{"formula": "Si5C", "sg": "P2/m, No. 10", "case": "arsenic replacing silicon (site 3 of 5), 1 of 20 replaced", "xc": "DFT (LDA)", "remark": "doubtful: it includes the strain energy of another functional's geometry", "ΔE_sub [eV]": -0.14}
{"formula": "tantalum arsenide", "sg": "I41md, No. 109", "case": "tungsten replacing tantalum, 1 of 18 replaced", "xc": "DFT-HSE06", "remark": "doubtful: it includes the strain energy of another functional's geometry", "ΔE_sub [eV]": 1.66}
{"formula": "Mo2NbSe2Te4", "sg": "P3m1, No. 156", "case": "antimony replacing tellurium (site 3 of 4), 1 of 16 replaced", "xc": "PET-OMat-S (machine-learned potential)", "remark": "doubtful: it includes the strain energy of another functional's geometry", "ΔE_sub [eV]": 0.94}
{"formula": "Ru5Si3", "sg": "Pbam, No. 55", "case": "iron replacing ruthenium (next to 7 Ru and 6 Si), 1 of 20 replaced", "xc": "BLYP", "remark": "doubtful: it includes the strain energy of another functional's geometry", "ΔE_sub [eV]": -0.10}
{"formula": "Ca2Mg3Zn", "sg": "R-3m", "case": "Sn substituting for Zn, 1 in 4", "xc": "DFT-r2SCAN", "ΔE_sub [eV]": -1.10}
{"formula": "PtNiCu2", "sg": "I4/mmm", "case": "Rh substituting for Ni, 1 in 8", "xc": "DFT-PBEsol", "ΔE_sub [eV]": 0.44}
{"formula": "Rh5La2B4", "sg": "Fmmm, No. 69", "case": "platinum replacing rhodium (site 1 of 3), 1 of 15 replaced", "xc": "DFT-PBEsol", "ΔE_sub [eV]": 0.16}
{"formula": "Hf3Te2", "sg": "I4/mmm", "case": "Sn substituting for Hf (10-fold site), 1 in 15", "xc": "HSE06+D3(BJ)", "ΔE_sub [eV]": 0.64}
{"formula": "1T-HfS2", "sg": "P-3m1", "case": "Cu substituting for Hf, 1 in 9", "xc": "PET-OMat-S (machine-learned potential)", "remark": "doubtful: it includes the strain energy of another functional's geometry", "ΔE_sub [eV]": 6.60}
{"formula": "FePd3", "sg": "P63/mmc", "case": "Ru substituting for Fe, 1 in 6", "xc": "DFT-HSE06", "remark": "doubtful: it includes the strain energy of another functional's geometry", "ΔE_sub [eV]": 1.28}
{"formula": "Au4AgCu2", "sg": "Pbam", "case": "Li substituting for Au (12-fold site), 1 in 16", "xc": "MS-PBEl", "remark": "doubtful: it includes the strain energy of another functional's geometry", "ΔE_sub [eV]": -1.00}
{"formula": "Mg2VO4", "sg": "Fd-3m", "case": "Cd substituting for V, 1 in 4", "xc": "DFT-r2SCAN", "ΔE_sub [eV]": 4.05}